Computed values

[r²SCAN] FeCr₃Ti₂ [R-3m, No. 166]: spectral reflectance R(λ) at 450 nm = 59 %, spectral reflectance R(λ) at 550 nm = 62 %, spectral reflectance R(λ) at 633 nm = 63 %, spectral reflectance R(λ) at 650 nm = 63 %
[r²SCAN] Zn₃Sc [Cmcm, No. 63]: V/N = 16 Å³/atom
[r²SCAN] RuRhO₄ [Cmmm, No. 65]: mean Bader charge on rhodium atoms = 1.62 e, mean Bader charge on ruthenium atoms = 1.96 e, mean Bader charge on oxygen atoms = -0.90 e
[r2SCAN shifted to the HSE06 gap] LuRbP₂S₆ [P-1, No. 2]: refractive index in the long-wavelength limit = 2.22, electronic dielectric constant = 4.95, refractive index n (λ = 589 nm) = 2.32, optical anisotropy Δn in the long-wavelength limit = 0.216, birefringence Δn at 589 nm = 0.244, νd = 18
[r²SCAN] PdIrCa [Imma, No. 74]: DOS(EF) = 0.48 per eV per atom
[r²SCAN] Zr₃AsN [Cmcm, No. 63]: DOS(EF) = 0.31 per eV per atom
[r²SCAN] Ga₂Pt₄MgSc [P4/mmm, No. 123]: Fermi-level DOS projected onto Sc 3d orbitals (per eV per Sc atom) = 0.36, Fermi-level DOS projected onto Pt 5d orbitals (per eV per Pt atom) = 0.18, Fermi-level DOS projected onto Ga 4s orbitals (per eV per Ga atom) = 0.071, Fermi-level DOS projected onto Ga 4p orbitals (per eV per Ga atom) = 0.31
[r²SCAN] Zn₃RhHf [P2₁/m, No. 11]: lightness (L*) = 79, CIE a* = 2, b* coordinate in CIELAB colour space = 3, chroma (C*ab) = 3
[r²SCAN] Pt₅Ru [P4/mmm, No. 123]: Ru 4d electron count per atom (filled states) = 7.1, DOS-weighted average of E − EF over occupied Ru 4d states = -3.17 eV, Pt 5d electron count per atom (filled states) = 8.9, DOS-weighted average of E − EF over occupied Pt 5d states = -3.58 eV
[r²SCAN] URuH5 [Immm]: Fermi-level DOS projected onto U 6d orbitals (per eV per U atom) = 0.077, Fermi-level DOS projected onto U 5f orbitals (per eV per U atom) = 1.90, Fermi-level DOS projected onto Ru 4d orbitals (per eV per Ru atom) = 0.34, Fermi-level DOS projected onto H 1s orbitals (per eV per H atom) = 0.011
[r2SCAN+rVV10] RuCuCs₂Cl₆ [P-3m1, No. 164]: on-site magnetic moment m_Cu = 0.19 Bohr magnetons, on-site magnetic moment m_Ru = 0.62 Bohr magnetons
[r2SCAN+rVV10] C₈H₇NO₆ [P2₁/m, No. 11]: elastic stiffness constant C11 = 91.5 GPa, elastic stiffness constant C12 = 1.5 GPa, elastic stiffness constant C13 = 42.7 GPa, elastic stiffness constant C22 = 24.5 GPa, elastic stiffness constant C23 = 6.7 GPa, elastic stiffness constant C33 = 60.3 GPa
[r2SCAN shifted to the HSE06 gap] CaMgO2 [Pnma]: RI at 589 nm (along a) = 1.81, refractive index n along [010] at λ = 589 nm = 1.83, refractive index along the c axis at 589 nm = 1.80
[r²SCAN] CoScY₂Ca [P4/mmm, No. 123]: E_form = 0.0 eV per atom
[r²SCAN] Ag25Bi3O18 [P-3]: effective mass of electrons in the (001) plane = 0.62 m_0, electron effective mass me* along the c direction = 0.76 m_0
[r2SCAN+rVV10 shifted to the HSE06 gap] AcPm₂Na₃Se₆ [C2/m, No. 12]: refractive index in the long-wavelength limit = 2.35, electronic dielectric constant = 5.52, refractive index n (λ = 589 nm) = 2.51, optical anisotropy Δn in the long-wavelength limit = 0.118, birefringence Δn at 589 nm = 0.152, νd = 11
[r²SCAN] Pt₂PdTi₅ [P-4m2, No. 115]: ωp = 3.20 eV, vF,rms = 2.88 ×10⁵ m/s, ρ0 × λ = 15.7 ×10⁻¹⁶ Ω m², plasma frequency along the direction where it is lowest = 2.46 eV, maximum Drude plasma frequency = 3.51 eV, product of bulk resistivity and mean free path (ρ0λ) along the optimal axis = 12.9 ×10⁻¹⁶ Ω m²
[r²SCAN] Nb4GeB [P4/mcc]: ratio of absorption cross-section to particle volume for a small sphere suspended in water at wavelengths of 400 to 700 nm = 11 μm²/μm³, ratio of absorption cross-section to particle volume for a small sphere suspended in water at wavelengths of 700 to 1350 nm = 3.7 μm²/μm³
[r2SCAN+U] Co₃Ca₂O₈ [P-1, No. 2]: electron effective mass along an axis tilted 13 degrees from [1−1−1] = 18 m_0, electron effective mass along an axis tilted 23 degrees from [111] = 28 m_0
[r²SCAN] Ba2In3Sn [Pmm2]: spectral reflectance R(λ) at 450 nm = 46 %, spectral reflectance R(λ) at 550 nm = 41 %, spectral reflectance R(λ) at 633 nm = 51 %, spectral reflectance R(λ) at 650 nm = 52 %
[r2SCAN+U+rVV10] Tl2MnIn2Cl6 [C2/m]: electron effective mass along [10−1] = 0.39 m_0, b-axis electron effective mass = 0.66 m_0, electron effective mass along an axis tilted 8 degrees from [101] = 1.1 m_0
[r²SCAN] Sc₆Ge₂BiTe₃ [C2/m, No. 12]: E_form = -1.2 eV per atom
[r²SCAN] Al₂La₃Si₂ [C2/m, No. 12]: La 5d electron count per atom (filled states) = 2.2, DOS-weighted average of E − EF over occupied La 5d states = -1.99 eV, La 4f electron count per atom (filled states) = 0.1, DOS-weighted average of E − EF over occupied La 4f states = -1.54 eV, Al 3p electron count per atom (filled states) = 2.1, DOS-weighted average of E − EF over occupied Al 3p states = -2.43 eV
[r²SCAN] CrHfP [Pnma, No. 62]: elastic stiffness constant C44 = 126 GPa, elastic stiffness constant C55 = 111 GPa, elastic stiffness constant C66 = 139 GPa
[r²SCAN] CrMoLa₂C₃ [Cm, No. 8] (remark: metallic, and in good metals electrons carry most of the heat): B/G ratio = 1.89, longitudinal acoustic velocity = 5.36 km s⁻¹, shear sound velocity = 2.99 km s⁻¹, Debye velocity = 3.32 km s⁻¹, T_Debye = 393 K, minimum lattice thermal conductivity κ_min = 1.0 W/mK
[r²SCAN] AuZr₂Hf [P4/mmm, No. 123]: average QTAIM atomic volume of Hf = 21.8 Å3, average QTAIM atomic volume of Zr = 19.1 Å3, average QTAIM atomic volume of Au = 25.1 Å3
[r²SCAN] Rh₂EuP₂ [I4/mmm, No. 139]: imaginary part of the dielectric constant due to interband transitions at 3 eV = 12, imaginary part of the dielectric constant due to interband transitions at 5 eV = 7.4
[r²SCAN] MnTaSi [Pnma, No. 62]: minimum Mn–Si interatomic distance = 2.36 Å, minimum Ta–Si interatomic distance = 2.61 Å
[r²SCAN] A-site-ordered perovskite Ru₄Cu₃LaO₁₂: La 5d electron count per atom (filled states) = 1.1, DOS-weighted average of E − EF over occupied La 5d states = -5.22 eV, La 4f electron count per atom (filled states) = 0.2, DOS-weighted average of E − EF over occupied La 4f states = -3.63 eV, Cu 3d electron count per atom (filled states) = 9.2, DOS-weighted average of E − EF over occupied Cu 3d states = -3.25 eV
[r²SCAN] ZnPd₁₄V [P4/mmm, No. 123]: magnetic polarization J = 0.021 T, degree of spin polarisation at the Fermi energy = 33 %
[r²SCAN] Sn₅AlMn₆Zr [P-6m2, No. 187]: elastic stiffness constant C11 = 141 GPa, elastic stiffness constant C12 = 30.6 GPa, elastic stiffness constant C13 = 32.4 GPa, elastic stiffness constant C33 = 180 GPa, elastic stiffness constant C44 = 57.6 GPa
[r2SCAN+rVV10 shifted to the HSE06 gap] Rb2HoBiSe4 [P2/m]: refractive index in the long-wavelength limit = 2.58, electronic dielectric constant = 6.67, refractive index n (λ = 589 nm) = 2.85, optical anisotropy Δn in the long-wavelength limit = 0.220, birefringence Δn at 589 nm = 0.341, optical absorption edge at 1 μm⁻¹ (direct transitions only) = 2.73 eV